Simulation summary

r2SCAN+rVV10 predicts that YB3O6 (space group Pbcn, orthorhombic) has a static dielectric constant of 8.3.